formula  space group  method  remark  ΔE_mix vs. Pm-3m Ti4N and Pm-3m V4N [meV per atom]
Ti5V3N2  I4/mmm  HISS  doubtful: the cell and its end members may not have kept one structure  -72.46